Computed values

We ran rev-vdW-DF2 on Mo(N(CH3)2)4 adsorbed on Mo(321) precovered with 5.4 CH3 per nm² (surface cell area 1.67 nm²) (remark: this method missed its lab check on clean surfaces; the layer rearranges into a higher form than its reference, and a lower one may exist; an adsorbed state may be short-lived; the search may have missed a lower arrangement of the layer) and found that its change in adsorption energy from the clean surface (positive if weaker) is 2.09 eV.
When SiH3 adsorbed on Ru(0001) precovered with 3.1 Me-amd per nm² (1.59 nm² cell, Me-amd: N,N'-dimethylacetamidinate) is calculated with r2SCAN+rVV10//rev-vdW-DF2 (remark: the same calculation in rev-vdW-DF2 missed its lab check on clean surfaces; the clean surface's cell may differ in width), the change in adsorption energy from the clean surface (positive if weaker) is 0.65 eV.